Calculated properties

According to SevenNet-l3i5 (machine-learned potential), Cu2 Ga1 O4 Sc1 [P-3m1, #164] has a lowest optical phonon at the zone centre (negative if imaginary) of 53.06 cm⁻¹. At the PET-MAD-S 1.6 (machine-learned potential) level, ordered Si0.5Ge0.5 [Pmna, #53] (-3% biaxial strain in the (001) plane, other dimensions held) shows a lowest optical phonon at the zone centre (negative if imaginary) of 77.52 cm⁻¹. According to GGA-PBEsol, IrO2 [P42/mnm] (+1.5% biaxial strain in the (001) plane) has a lowest optical phonon at the zone centre (negative if imaginary) of 179.2 cm⁻¹. According to GGA-PBE, sodium lanthanum titanate [P4/mmm, #123] has a volume of 12 Å³ per atom. At the r²SCAN level, Cl1 V1 [Fm-3m, #225] (remark: not the ground state) shows a magnetic moment of 1.9 μB per atom. According to r²SCAN, Ag1 Cu1 Zr4 [C2/m, #12] has a shortest distance from Zr to its first shell of neighbours of 2.888 Å and a longest distance from Zr to its first shell of neighbours of 3.638 Å. At the GGA-PBE level, Al2 Ga1 In1 O6 [R3, #146] (+3% biaxial strain in the (0001) plane) shows a lowest optical phonon at the zone centre (negative if imaginary) of 144.3 cm⁻¹, a mean electronic relative permittivity of 4.204, a long-wavelength refractive index (mean over directions) of 2.050 and a birefringence (extraordinary less ordinary index) of -0.069. At the r²SCAN level, spinel CuCrTiS4 [Imma, #74] (+0.5% biaxial strain in the (100) plane) shows a longest distance from Cu to its first shell of neighbours of 2.265 Å and a strain normal to the (100) plane of -0.396 %.